DFT results

Ruddlesden-Popper Sr4Ti3O10 with Sr-site Ca substitution (x = 1/2 per formula unit), cell and ions fully relaxed at 0 GPa, P1; HSE06 on r²SCAN+rVV10 geometries (remark: not checked against measurements); calculated energy band gap 3.43 eV
In-Ga-Zn oxide (amorphous, 4:1:1 metal atomic ratio), O atom (neighbours Ga at 1.86 Å (which has 4 O), Zn at 2.02 Å (4 O), In at 2.24 Å (5 O), In at 2.43 Å (6 O); 2.14 Å from the defect) at an O vacancy (charge +2; the missing O was bonded to 2 In and 1 Ga; nearest metals In at 2.0 Å, Ga at 2.1 Å, In at 2.7 Å, Zn at 3.1 Å and Ga at 3.1 Å), 1 eV broadening, energies calibrated against the measured ZnO peak; r²SCAN with a full core hole (remark: such values missed their lab check; a learned potential made the glass); X-ray absorption onset E_onset at the O K edge (0.25 Mb criterion) 531.78 eV; centroid energy of the O K-edge absorption spectrum between 528 and 548 eV 538.40 eV; O K-edge XAS peak position (1st of 4 peaks) 534.2 eV; O K-edge XAS peak position (peak 2 of 4) 535.5 eV; O K-edge XANES peak position (peak 3 of 4) 538.2 eV; photon energy of the 4th of 4 absorption maxima at the oxygen K edge 546.9 eV
RuAl (Pm-3m), C-H interstitial pair, CsCl structure type, 108-site supercell model, r = 2.84 Å, 1 common host neighbor, C next to 2 Al and 4 Ru, H next to 2 Ru and 2 Al; r2SCAN (remark: not checked against measurements); pair binding energy (positive when binding is favorable) -0.045 eV
SiO2 on Si(001) under 1.5% biaxial compression, O atom (bonded to 2 Si at 1.65 to 1.66 Å with an angle of 137°; 2.9 Å from the defect's centre; 0.4 Å into the Si from the interface) at a Si vacancy (charge +1; spin moment 1 μB; 2.1 Å into the Si from the interface) in a stack; HSE06 ΔSCF (remark: atoms' shifts narrowly missed their lab check; one small model of the interface; the mean of any spin-split line; includes this model's interface dipole); O 1s core-electron binding energy shift (ΔCEBE), zeroed at the interior average of the amorphous SiO2 film without the defect -1.14 eV